Ag2Al in C2/c, No. 15 was studied in TM, where its density of states within about 0.2 eV of the Fermi energy equals 0.304 states/eV per atom. Within r2SCAN+SOC, FeSi in Pm-3m, No. 221 is found to have a density of states within about 0.2 eV of the Fermi energy of 0.331 states/eV per atom. Within PBEsol, LuAuSi in P-6m2, No. 187 (+2.25% uniaxial strain along [0001], other dimensions held) is found to have a density of states within about 0.2 eV of the Fermi energy of 0.254 states/eV per atom, a strain energy Es of 3.956 meV atom⁻¹ and a σ_uniaxial (tensile > 0) of 3.007 GPa. Rh3MnAs4 in Pm, No. 6 was studied in r2SCAN, where its density of states within about 0.2 eV of the Fermi energy equals 0.494 states/eV per atom, its spin polarization near the Fermi level equals -9.38 %, its Voigt–Reuss–Hill shear modulus equals 56.84 GPa, its Young's modulus E in the Hill approximation equals 146.9 GPa, its maximum local spin moment equals 3.423 μ_B and its Poisson's ratio (Voigt–Reuss–Hill average) equals 0.292. Within HSE06, CaRu2BPb2 in P4/mmm, No. 123 is found to have a density of states within about 0.2 eV of the Fermi energy of 0.202 states/eV per atom. Within mBEEF, CoPdB2 in Pmc21, No. 26 is found to have a density of states within about 0.2 eV of the Fermi energy of 0.524 states/eV per atom. Within GAM, Sc4SbTe3S in Cm is found to have a density of states within about 0.2 eV of the Fermi energy of 0.321 states/eV per atom. Within r2SCAN, ScNb3C2P2 in P3m1 (+1% uniaxial strain along [1-100], other dimensions held) is found to have a density of states within about 0.2 eV of the Fermi energy of 0.220 states/eV per atom, a strain energy Es of 1.481 meV atom⁻¹ and a σ_uniaxial (tensile > 0) of 3.373 GPa.